Compound, Space group, Method, Result
V4AlC3 MAX phase, -, r²SCAN, average Bader charge of V 1.32 e; average Bader charge of Al -0.26 e; average Bader charge of C -1.67 e
Na7USe6, "R3, No. 146", r2SCAN+rVV10, average Bader charge of Na 0.84 e; average Bader charge of U 2.03 e; average Bader charge of Se -1.32 e
BaLaCuTe2Se, "Cmcm, No. 63", r2SCAN+rVV10, average Bader charge of Ba 1.42 e; average Bader charge of La 1.74 e; average Bader charge of Cu 0.21 e; average Bader charge of Te -1.10 e; average Bader charge of Se -1.18 e
CuAuSb, "F-43m, No. 216", r²SCAN, average Bader charge of Cu 0.14 e; average Bader charge of Au -0.46 e; average Bader charge of Sb 0.32 e
Na3Ce5Cl18, "P-6, No. 174", r2SCAN+U, average Bader charge of Na 0.90 e; average Bader charge of Ce 2.12 e; average Bader charge of Cl -0.74 e
Sr7CaCoFe7O24, R3m, r2SCAN+U, average Bader charge of Sr 1.63 e; average Bader charge of Ca 1.65 e; average Bader charge of Co 1.63 e; average Bader charge of Fe 1.97 e; average Bader charge of O -1.19 e
Sr2Pd3Ag, "P63/mmc, No. 194", r²SCAN, average Bader charge of Sr 1.32 e; average Bader charge of Pd -0.75 e; average Bader charge of Ag -0.39 e
SiTe3, "Pnma, No. 62", r2SCAN+rVV10, average Bader charge of Si 0.82 e; average Bader charge of Te -0.27 e
CaPb2WO6, "P21/c, No. 14", r²SCAN, average Bader charge of Ca 1.60 e; average Bader charge of Pb 1.43 e; average Bader charge of W 3.12 e; average Bader charge of O -1.26 e
CsCl-type IrGa, -, r²SCAN, average Bader charge of Ir -0.88 e; average Bader charge of Ga 0.88 e
RbKCdI4, P21/m, r2SCAN+rVV10, average Bader charge of Rb 0.84 e; average Bader charge of K 0.84 e; average Bader charge of Cd 0.79 e; average Bader charge of I -0.62 e
UCu4Al8, "I4/mmm, No. 139", r²SCAN, average Bader charge of U 1.02 e; average Bader charge of Cu -1.36 e; average Bader charge of Al 0.55 e
Sr2CaWO6, Fm-3m, r²SCAN, average Bader charge of Sr 1.67 e; average Bader charge of Ca 1.55 e; average Bader charge of W 3.17 e; average Bader charge of O -1.34 e
C24H20BNa, "I-42m, No. 121", r2SCAN+rVV10, average Bader charge of Na 0.91 e; average Bader charge of B 1.99 e; average Bader charge of C -0.15 e; average Bader charge of H 0.04 e
Au2Sn3, "C2/m, No. 12", r²SCAN, average Bader charge of Au -0.93 e; average Bader charge of Sn 0.62 e
C9H8MnO6, P21, r2SCAN+rVV10, average Bader charge of Mn 1.61 e; average Bader charge of H 0.22 e; average Bader charge of C 0.47 e; average Bader charge of O -1.27 e